DFT results

Calculations on Co2MnN3 (R3m) with DFT (r2SCAN) (remark: the magnetic order is undecided) yield a net magnetization of 0.80 μ_B/atom.
Calculations on CoLi2N (P6/mmm) with DFT (r2SCAN) yield a heat of formation of -0.34 eV atom⁻¹.